Computed values

When Gd incorporated on the Al sublattice in ordered Sc<sub>0.125</sub>Al<sub>0.875</sub>N (Cm) (ordered-alloy cell, site 2a, N coordination number 4, mean interatomic distance to these N atoms 1.91 Å) is calculated with DD-RSH-CAM (remark: this charge state isn't settled), the distance from the Gd atom to its nearest neighbour, N (charge +1) is 2.19 Å, the displacement of the Gd atom from the lattice site (charge +1) is 0.14 Å, the distance from the Gd atom to its nearest neighbour, N (charge 0) is 2.21 Å, the displacement of the Gd atom from the lattice site (charge 0) is 0.05 Å, the distance from the Gd atom to its nearest neighbour, N (charge -1) is 2.22 Å and the displacement of the Gd atom from the lattice site (charge -1) is 0.16 Å.